When the etch step (*Si)(*SiH)2Si• + XeF2(g) → (*Si)(*SiH)2SiF + XeF(g) (the dangling bond taking F from XeF2) on Si(110) with a monolayer of H (one on each outermost Si atom) (1.25 nm² surface cell) is calculated with HSE06-D3(BJ)//r2SCAN+rVV10 (remark: this method missed its lab check on barriers; a barrierless path may exist; other bonds change too; semilocal DFT tends to lower or remove radicals' barriers), the backward barrier from the surface-bound products is 6.01 eV and the overall E_a (max. rise from any state to a later one, incl. desorption) is 2.96 eV.
We ran r2SCAN+rVV10 on a Si dangling bond (backed by two Si and one Ge, a centre of the Pb family) near the interface of SiO2 on Si0.5Ge0.5(001) with the in-plane lattice parameter of the Si0.5Ge0.5 fixed to that of Si (0.9 Å into the Si0.5Ge0.5 from interface 1, total charge 0, reaction: Si-F + H2O → Si-OH + HF) (remark: one path at one site in one model; not checked against measurements) and found that its reverse reaction barrier is 0.93 eV.
When the etch step (*Ge)GeCl3 → *GeCl + GeCl2(g) (GeCl2 leaving; once the site has reacted with 2 HCl) on Cl-terminated Si0.5Ge0.5(100)-(2×1) with one Cl per dimer atom (Ge site (starting bonds Cl 2.15, Cl 2.15, Cl 2.16, Ge 2.49 Å) whose 2.15 Å and 2.49 Å bonds are both broken, cell area 1.22 nm²) is calculated with HSE06-D3(BJ)//r2SCAN+rVV10 (remark: r2SCAN+rVV10 missed its lab check on barriers; includes the strain of a crowded layer; may include the relief of strain in an etched pit; one random arrangement of the alloy), the backward barrier from the surface-bound products is 0.93 eV.
We ran HSE on a near-interface dangling-bond defect on a C atom bonded to three Si atoms, in SiO2 on the polar (0001)/(000-1) surfaces of 4H-SiC (0.8 Å into the 4H-SiC from interface 2, the C face, (000-1), of 4H-SiC against SiO2, total charge 0, reaction: C• + H2S → C-SH + H) (remark: one path at one site in one model; the bonds that change differ from those named; the end is hardly a minimum; not checked against measurements) and found that its reverse reaction barrier is 0.02 eV and its reaction energy ΔE_r (E_FS − E_IS) is 2.14 eV.
We ran HSE06-D3(BJ)//r2SCAN+rVV10 with a ωB97M-V cluster correction on the reaction Ta-N-H* + TiCl4 → Ta-N-TiCl3* + HCl (next cycle's ligand exchange; following N-H* + TaCl5 → N-TaCl4* + HCl and then N-TaCl4* + NH3 → N-TaCl3(NH2)* + HCl and then N-TaCl3(NH2)* + NH3 → N-TaCl2(NH2)2* + HCl and then N-TaCl2(NH2)2* + NH3 → N-TaCl(NH2)3* + HCl and then N-TaCl(NH2)3* + NH3 → N-Ta(NH2)4* + HCl; the grafted Ta is bonded to one NH of the surface) on β-Si3N4(0001) with 6.0 NH2 and 6.0 NH per nm² (1.50 nm² cell) (remark: r2SCAN+rVV10 missed its lab check on barriers; a higher saddle may lie on the way; the saddle covers only a later part of the step; the saddle covers only part of the step) and found that its backward activation energy from the adsorbed product complex is 0.14 eV.
When the reaction O-Ga(NMe2)2* + NH3 → O-Ga(NH2)(NMe2)* + HNMe2 (co-reactant's ligand exchange; following O-H* + Ga(NMe2)3 → O-Ga(NMe2)2* + HNMe2; the grafted Ga is bonded to one O and one OH of the surface) on α-cristobalite SiO2(101) surface with 4.9 single silanol groups/nm² (1.63 nm² supercell) is calculated with rev-vdW-DF2//r2SCAN+rVV10 (remark: r2SCAN+rVV10 missed its lab check on barriers; a barrierless path may exist; a higher saddle may lie on the way; the saddle covers only a later part of the step; the saddle covers only part of the step), the backward activation energy from the adsorbed product complex is 0.14 eV.
When near-interface Si dangling bond (N_3 back-bonds) in the SiO2/Si3N4 stack (2.0 Å into the amorphous Si3N4 from interface 1, total charge +1, reaction: Si-H → bare Si + H on a nearby anion) is calculated with r²SCAN (remark: one path at one site in one model; not checked against measurements), the reverse reaction barrier is 0.47 eV.